LaZrFe₂Ge₂C in Cm was studied in DFT-r2SCAN, where its carbon 2p band centre (filled states only, Fermi level at zero) equals -3.52 eV.
La₆SbSe₃S₂ in C2/m was studied in r²SCAN+rVV10, where its antimony 5p band centre (filled states only, Fermi level at zero) equals -2.49 eV, its per-atom electron population of the occupied Se(4p) states equals 4.5, its selenium 4p band centre (filled states only, Fermi level at zero) equals -4.32 eV, its per-atom electron population of the occupied S(3p) states equals 4.5 and its sulfur 3p band centre (filled states only, Fermi level at zero) equals -4.68 eV.
Y₂SnBi in Cmcm was studied in r²SCAN+rVV10, where its bismuth 6s band centre (filled states only, Fermi level at zero) equals -10.87 eV, its per-atom electron population of the occupied Bi(6p) states equals 3.8 and its bismuth 6p band centre (filled states only, Fermi level at zero) equals -2.34 eV.
Nb₂PdSe₄S₂ in C2/m was studied in r²SCAN+rVV10, where its sulfur 3p band centre (filled states only, Fermi level at zero) equals -3.57 eV.
InSnSb in R3m was studied in r²SCAN+rVV10, where its tin 5p band centre (filled states only, Fermi level at zero) equals -3.37 eV, its per-atom electron population of the occupied Sb(5s) states equals 1.6, its antimony 5s band centre (filled states only, Fermi level at zero) equals -9.35 eV, its per-atom electron population of the occupied Sb(5p) states equals 3.4 and its antimony 5p band centre (filled states only, Fermi level at zero) equals -3.04 eV.
Ca₃BiTe₄ in I4/mmm was studied in r²SCAN+rVV10, where its tellurium 5p band centre (filled states only, Fermi level at zero) equals -3.59 eV.
Within r²SCAN+rVV10, Y₃Bi₂Se in P3̄m1 is found to have a selenium 4p band centre (filled states only, Fermi level at zero) of -5.05 eV.
Within r²SCAN+rVV10, LiYbBi in Pnma is found to have a bismuth 6p band centre (filled states only, Fermi level at zero) of -2.96 eV.
Y8C3Se3S in R-3m was studied in DFT-r2SCAN, where its sulfur 3p band centre (filled states only, Fermi level at zero) equals -5.28 eV.
Within r²SCAN+rVV10, rock-salt europium telluride is found to have a tellurium 5p band centre (filled states only, Fermi level at zero) of -3.22 eV.
Within DFT-r2SCAN, Li₂CrUSe₄ in P2/m is found to have a selenium 4p band centre (filled states only, Fermi level at zero) of -3.42 eV.
BaSn2P2 in R-3m was studied in r²SCAN+rVV10, where its phosphorus 3p band centre (filled states only, Fermi level at zero) equals -3.37 eV.
ZrInBi in I4/mmm was studied in r²SCAN+rVV10, where its bismuth 6s band centre (filled states only, Fermi level at zero) equals -11.47 eV, its per-atom electron population of the occupied Bi(6p) states equals 3.3 and its bismuth 6p band centre (filled states only, Fermi level at zero) equals -3.37 eV.
Within DFT-r2SCAN, Y₄GeSe₃ in I4/mmm is found to have a selenium 4p band centre (filled states only, Fermi level at zero) of -5.02 eV.
Ca₂ScHfBi₄ in P2/m was studied in r²SCAN+rVV10, where its bismuth 6p band centre (filled states only, Fermi level at zero) equals -1.85 eV.
Within r²SCAN+rVV10, La4GeSiSe2 in Imma is found to have a germanium 4p band centre (filled states only, Fermi level at zero) of -0.80 eV, a per-atom electron population of the occupied Si(3p) states of 3.1, a silicon 3p band centre (filled states only, Fermi level at zero) of -0.80 eV, a per-atom electron population of the occupied Se(4p) states of 4.6 and a selenium 4p band centre (filled states only, Fermi level at zero) of -3.42 eV.
Within DFT-r2SCAN, Ag₂SbAsSe₄ in Imma is found to have an arsenic 4s band centre (filled states only, Fermi level at zero) of -10.88 eV, a per-atom electron population of the occupied As(4p) states of 2.7, a per-atom electron population of the occupied Se(4p) states of 4.5 and a selenium 4p band centre (filled states only, Fermi level at zero) of -3.53 eV.
Within DFT-r2SCAN, Th₂PbC in R3̄m is found to have a lead 6p band centre (filled states only, Fermi level at zero) of -1.85 eV, a per-atom electron population of the occupied C(2p) states of 3.0 and a carbon 2p band centre (filled states only, Fermi level at zero) of -2.55 eV.
GeVTe₃ in P1̄ was studied in r²SCAN+rVV10, where its tellurium 5s band centre (filled states only, Fermi level at zero) equals -11.02 eV, its per-atom electron population of the occupied Te(5p) states equals 4.3 and its tellurium 5p band centre (filled states only, Fermi level at zero) equals -2.60 eV.
Within r²SCAN+rVV10, La2AsSe in I41/amd is found to have an arsenic 4p band centre (filled states only, Fermi level at zero) of -2.64 eV, a per-atom electron population of the occupied Se(4p) states of 4.5 and a selenium 4p band centre (filled states only, Fermi level at zero) of -4.26 eV.
Rb₂MnAlSe₄ in Fddd was studied in r²SCAN+rVV10, where its selenium 4p band centre (filled states only, Fermi level at zero) equals -2.24 eV.
AuSn₂GeTe₄ in P2/m was studied in r²SCAN+rVV10, where its germanium 4s band centre (filled states only, Fermi level at zero) equals -7.64 eV, its per-atom electron population of the occupied Ge(4p) states equals 2.2, its per-atom electron population of the occupied Te(5s) states equals 1.8, its tellurium 5s band centre (filled states only, Fermi level at zero) equals -11.60 eV, its per-atom electron population of the occupied Te(5p) states equals 4.2 and its tellurium 5p band centre (filled states only, Fermi level at zero) equals -3.28 eV.
Within r²SCAN+rVV10, Cs₃In₂Bi₃ in Cmcm is found to have a bismuth 6s band centre (filled states only, Fermi level at zero) of -10.66 eV, a per-atom electron population of the occupied Bi(6p) states of 3.8 and a bismuth 6p band centre (filled states only, Fermi level at zero) of -1.90 eV.
La2MgNi3As4 in P-4m2 was studied in DFT-r2SCAN, where its arsenic 4s band centre (filled states only, Fermi level at zero) equals -11.73 eV, its per-atom electron population of the occupied As(4p) states equals 3.8 and its arsenic 4p band centre (filled states only, Fermi level at zero) equals -4.00 eV.
Within r²SCAN+rVV10, NiTeSe₄ in C2/m is found to have a selenium 4p band centre (filled states only, Fermi level at zero) of -3.32 eV.
Sr₂Y₂Bi₂P in I4/mmm was studied in r²SCAN+rVV10, where its phosphorus 3p band centre (filled states only, Fermi level at zero) equals -3.72 eV.
MnIn₂Cr₂S₆ in C2/m was studied in DFT-r2SCAN, where its chromium 3d band centre (filled states only, Fermi level at zero) equals -2.96 eV, its per-atom electron population of the occupied S(3p) states equals 4.8 and its sulfur 3p band centre (filled states only, Fermi level at zero) equals -4.19 eV.
Within r²SCAN+rVV10, La4AuAsTe2 in P2/m is found to have an arsenic 4s band centre (filled states only, Fermi level at zero) of -10.40 eV, a per-atom electron population of the occupied As(4p) states of 3.8, an arsenic 4p band centre (filled states only, Fermi level at zero) of -2.41 eV, a per-atom electron population of the occupied Te(5s) states of 1.6, a tellurium 5s band centre (filled states only, Fermi level at zero) of -11.82 eV and a per-atom electron population of the occupied Te(5p) states of 4.4.
Sn₃Te₂S in C2/c was studied in r²SCAN+rVV10, where its tellurium 5p band centre (filled states only, Fermi level at zero) equals -3.39 eV, its per-atom electron population of the occupied S(3p) states equals 4.6 and its sulfur 3p band centre (filled states only, Fermi level at zero) equals -3.62 eV.
CsNiUSe₃ in Cmcm was studied in r²SCAN+rVV10, where its uranium 5f band centre (filled states only, Fermi level at zero) equals -0.78 eV, its per-atom electron population of the occupied Se(4p) states equals 4.6 and its selenium 4p band centre (filled states only, Fermi level at zero) equals -3.20 eV.
Within r²SCAN+rVV10, La4SiPSe2 in P2/m is found to have a phosphorus 3p band centre (filled states only, Fermi level at zero) of -2.44 eV, a per-atom electron population of the occupied Se(4p) states of 4.5 and a selenium 4p band centre (filled states only, Fermi level at zero) of -3.93 eV.
La₃Zn₂As₆ in C2/m was studied in DFT-r2SCAN, where its arsenic 4s band centre (filled states only, Fermi level at zero) equals -10.71 eV, its per-atom electron population of the occupied As(4p) states equals 3.7 and its arsenic 4p band centre (filled states only, Fermi level at zero) equals -2.70 eV.